* Au5Ag4Zn4 in P-1, neutral vacancy on the Au sublattice (V_Au) (next to 8 Au and 4 Zn), 26-atom cell, μ_i = μ_i(pure element): HSE06 (remark: doubtful: it includes the strain energy of another functional's geometry) formation energy E_f 0.5 eV
* InAl2BP4 in Amm2: LDA average volume per atom 19 A^3/atom
* CaMgAg6 in Pmm2, substitutional Pb on the Ag site (Pb_Ag) (site 3 of 4), substitution level 1/24: HSE06 density of electronic states g(E) within roughly 0.4 eV on either side of the Fermi level 0.235 states/eV per atom
* TiAg3Zn12 in P4/mmm: MS0 density of electronic states g(E) within roughly 0.4 eV on either side of the Fermi level 0.314 states/eV per atom
* Cu4Co2SiGeO10 in Cm: PBEsol (remark: doubtful) formation energy from the elements -1.1 eV per atom
* ZrTiAs(100) in I4/mmm, t_film = 7.5 Å: HSE06 calculated E_gap 0.0 eV
* Cu2PSe4 in I-42m, I substituting for Se, 1 in 20: HSE06 (remark: doubtful: it includes the strain energy of another functional's geometry) substitution energy E_sub -0.2 eV
* V4ZnC2S in P-6m2, neutral Zn on the C site (Zn_C), 32-site supercell: HISS density of electronic states g(E) within roughly 0.4 eV on either side of the Fermi level 0.392 states/eV per atom